We ran r2SCAN+rVV10//rev-vdW-DF2 on an adlayer of SiF on Si-terminated NbSi2(10-12) (1.53 nm² cell) (remark: not checked against measurements; the surface itself rearranges; at best metastable in rev-vdW-DF2) and found that its mean formation energy per adsorbate (11.7 per nm², against HF(g), SiH4(g) and H2(g)) is -1.31 eV and its mean formation energy per adsorbate (13.0 per nm², against HF(g), SiH4(g) and H2(g)) is -1.23 eV.
When the homogeneous gas-phase protolytic reaction between WOCl₄ and N₂H₄ producing WO(NH₂NH)Cl₃ and HCl is calculated with ωB97M-V//ωB97X-D3(BJ), the Eckart tunneling factor at the highest transition state (100 °C) is 1, the Eckart tunneling factor at the highest transition state (200 °C) is 1, the Eckart tunneling factor at the highest transition state (300 °C) is 1 and the Eckart tunneling factor at the highest transition state (400 °C) is 1.
When the reaction 2 Co(iPr-dad)2(g) + 9 Al(CH3)3(g) + 49/6 H2(g) → Co2Al9(s) + 76/9 CH3CHCH2(g) + 8 HCN(g) + 77/3 CH4(g) (iPr-dad: 1,4-diisopropyl-1,4-diazabutadiene) is calculated with optB88-vdW//rev-vdW-DF2 (remark: this method missed its lab check, putting depositions too far uphill), the electronic reaction energy is -3.09 eV, the reaction free energy with each gas at 1 bar (200 °C) is -17.48 eV, the reaction free energy with each gas at 1 bar (300 °C) is -20.46 eV and the reaction free energy with each gas at 1 bar (400 °C) is -23.36 eV.
When W [Im-3m, #229] ([221] tensile deformation with full transverse and shear relaxation) is calculated with r2SCAN meta-GGA, the transverse strain (perpendicular to the load and to [1-10], at 30% tensile strain) is -9.8 %.
When C on Si's site in HfSiO4 [I41/amd] is calculated with r2SCAN meta-GGA, the Bader charge of the C atom (defect charge 0) is 2.04 e and the Bader charge of the C atom (defect charge -2) is 0.90 e.
When the aqueous cleavage of the Si-O bond of SiF2-O in the ring SiF2O(SiH2O)3 (a cluster model of SiO2) by HF with H3O⁺ (associative route in 1 M pre-associated etchant with 3 extra explicit solvent waters) is calculated with B3LYP-D4/C-PCM (remark: this method missed its lab check), the Gibbs energy rise at 25 °C (between the two points that set ωB97M-V's barrier) is 58.0 kJ/mol.
When the reaction Sc-O + H2O → Sc-OH + H-O of one molecule with one Sc-O bond in glassy Sc₂O₃ (one typical site: 2.14 Å bond, attacked Sc with 6 O neighbors, leaving O with 4 Sc neighbors, angles to the bond 97°, 98° and 118°) is calculated with r2SCAN on r2SCAN+rVV10 geometries (remark: not checked against measurements; a learned potential made the glass; other bonds change too; the search is unsure in glasses with a metal), the energy of the molecule beside the bond before it reacts (relative to the free gas and the empty glass) is 1.66 eV.
When the elementary step SiI₂CH₃* + * → CH₃* + SiI₂* on Cu(111) is calculated with harmonic transition-state theory on optB88-vdW//rev-vdW-DF2 (remark: the same calculation in rev-vdW-DF2 missed its lab check on barriers; the barrier may be too low, as DFT didn't follow the whole path), the log10 of the forward rate constant in s⁻¹ (200 °C) is -2.2, the log10 of the forward rate constant in s⁻¹ (300 °C) is 0.4, the log10 of the forward rate constant in s⁻¹ (400 °C) is 2.2 and the log10 of the backward rate constant in s⁻¹ (300 °C, per site at unit coverages) is 2.6.
We ran rev-vdW-DF2 on bond scission in Mo(OH)Cl₄* to give MoCl₄* and OH* on a β-Mo₂N(001) slab terminated by Mo and N atoms (remark: this method puts whole depositions too far uphill) and found that its reaction energy (each species adsorbed separately) is -0.25 eV.
We ran r2SCAN meta-GGA on SiGe (space group F-43m) doped with 3.7×10²⁰ cm⁻³ Sn occupying 1.56% of the Ge sublattice (ordered alloy supercell, periodic charge-neutral doping, pristine r2SCAN lattice constants) (remark: not checked against measurements) and found that its mean linear lattice strain if the cell were freed is 0.130 %, its linear lattice strain per dopant density is 3.54 Å³ and its computed change in the band gap from the dopants' lattice strain alone is 0.006 eV.
When a rearranged, initially bare monoclinic HfO₂(001) surface in which 0.9 O atoms per nm² have each been replaced by 2 Br (lateral cell area of 1.05 nm²) is calculated with r2SCAN+rVV10, the shift of the vacuum level from the unmodified surface (against the potential deep in the slab) is 0.32 eV.
When an added Ru atom in a-Zn₂SiO₄ (charge state +2, EF at midgap, averaged over the lowest-energy site of each cell) is calculated with r2SCAN+rVV10 on r2SCAN geometries (remark: not checked against measurements; a learned potential made the glass), the solution energy (against bulk Ru) is 2.00 eV and the solution energy (against a free Ru atom) is -4.67 eV.
We ran RPBE//r2SCAN+rVV10 on the reaction Hf-N-H* + AlMe3 → Hf-N-AlMe2* + CH4 (next cycle's ligand exchange; following N-H* + HfCl4 → N-HfCl3* + HCl and then N-HfCl3* + NH3 → N-HfCl2(NH2)* + HCl and then N-HfCl2(NH2)* + NH3 → N-HfCl(NH2)2* + HCl and then N-HfCl(NH2)2* + NH3 → N-Hf(NH2)3* + HCl; the grafted Hf is bonded to one N and two NH2 of the surface) on β-Si₃N₄(0001) substrate with reactive-site densities of 6.0 NH₂/nm² and 6.0 NH/nm² (1.50 nm² slab cell) (remark: r2SCAN+rVV10 missed its lab check on barriers) and found that its activation barrier (from the adsorbed state) is 1.28 eV, its transition-state energy (relative to the separated reactants) is 0.46 eV and its reverse barrier (from the adsorbed products) is 2.19 eV.
When interstitial Ni (Niᵢ) in 4H-SiC (spin-polarized, total moment 2 μB at charge state +2 and 1 μB at charge state +1, not the lowest-energy structure but a metastable one at charge state +1) is calculated with DD-r2SCAN (remark: such barriers missed their lab check, and real ones can be far lower), the classical capture barrier from the configuration-coordinate curves (hole capture at charge +1) is 0.01 eV and the Marcus capture barrier (hole capture at charge +1) is 0.02 eV.
We ran r2SCAN meta-GGA on Zr₅SiSb₃ [P6₃/mcm, #193] (r²SCAN geometry) and found that its ballistic conductance per area (across the (0001) plane) is 0.327 ×10¹⁵ S/m², its ballistic conductance per area (across the (10-10) plane) is 0.231 ×10¹⁵ S/m², its ballistic conductance per area (across the (11-20) plane) is 0.230 ×10¹⁵ S/m² and its ballistic conductance per area (across the (10-11) plane) is 0.290 ×10¹⁵ S/m².
We ran LAK on r2SCAN geometries on an O atom (bonded to 3 In and 1 Zn; 2.99 Å from the defect) at an O vacancy (charge +2; the missing O was bonded to 2 In and 2 Zn; nearest metals Zn at 2.3 Å, In at 2.5 Å, In at 2.7 Å, Zn at 3.1 Å and Zn at 3.2 Å) in amorphous In-Zn oxide (In:Zn = 1:1) (remark: such values missed their lab check; a learned potential made the glass) and found that its quadrupole coupling C_Q of ¹⁷O is -2.08 MHz.
When Ti on Si's site in diamond cubic Si [Fd-3m] (in its lowest form at each charge) is calculated with r2SCAN meta-GGA, the relaxation volume (charge 0) is 9.3 Å³, the slope of the formation energy with tensile biaxial strain in the (001) plane (charge 0) is -71 meV/% and the slope of the formation energy with tensile strain under uniaxial stress along [110] (charge 0) is -33 meV/%.
We ran detailed balance with unit sticking on r2SCAN+rVV10//rev-vdW-DF2 on CH₃(ads) on Mo₅Si₃(110) with Si termination (remark: the same calculation in rev-vdW-DF2 missed its lab check on binding energies) and found that its log10 of the desorption rate constant in s⁻¹ (200 °C) is -6.2, its log10 of the desorption rate constant in s⁻¹ (300 °C) is -2.2 and its log10 of the desorption rate constant in s⁻¹ (400 °C) is 0.6.
We ran rev-vdW-DF2 on the elementary step COH* + * → CO* + H* on Ir(111) (remark: not checked against measurements) and found that its reaction energy (each species adsorbed separately) is -0.70 eV.
We ran r2SCAN meta-GGA on InSb [F-43m, #216] ([111] tensile deformation with full transverse and shear relaxation) and found that its transverse strain (perpendicular to the load and to [1-10], at 1% tensile strain) is -0.2 %, its transverse strain (perpendicular to the load and to [1-10], at 2.5% tensile strain) is -0.5 %, its transverse strain (perpendicular to the load and to [1-10], at 5% tensile strain) is -1.0 %, its transverse strain (perpendicular to the load and to [1-10], at 7.5% tensile strain) is -1.4 %, its transverse strain (perpendicular to the load and to [1-10], at 10% tensile strain) is -1.7 % and its transverse strain (perpendicular to the load and to [1-10], at 12.5% tensile strain) is -1.9 %.
When an Al atom (bonded to H and N, and to 2 Ni of the surface) of intact adsorbed AlH3(NMe3) on clean NiAl(110) slab (surface concentration Γ = 1.08 nm⁻²) is calculated with r2SCAN ΔSCF on r2SCAN+rVV10 geometries (remark: its lab check passed, but had no case like this; its calibration, in a metal, may not carry over), the core-level Al 2p3/2 binding energy (from the Fermi level, calibrated to one measured line) is 73.24 eV.
We ran ωB97M-V/SMD//B3LYP-D4 on the reaction SiHF₂(SiH₃) + H₂O₂ → SiHF₂(OSiH₃) + H₂O in aqueous solution (undissociated solutes at 1 mol L⁻¹ in pure water, no explicit solvent molecules) (remark: checked against only a few measurements) and found that its Gibbs energy of reaction at 25 °C is -552.1 kJ/mol and its electronic energy of reaction is -567.7 kJ/mol.
We ran r2SCAN meta-GGA on a Ga atom (bonded to 4 O; 2.94 Å from the defect) at interstitial H (charge -1; as H on metal; nearest metals Zn at 1.6 Å, In at 2.0 Å, Ga at 2.9 Å, Ga at 3.1 Å and In at 3.3 Å) in low-density non-crystalline InGaZnO₄ (mass density 5.24 g/cm³) (remark: such values missed their lab check; a learned potential made the glass; usually not the lowest form at this charge) and found that its quadrupole coupling C_Q of ⁷¹Ga is -25.1 MHz and its field-gradient asymmetry η is 0.81.
When Co on W's site beside a vacancy of S in free-standing monolayer 2H-WS2 is calculated with r2SCAN+rVV10, the most stable charge with Fermi level in mid gap is 0.00 e.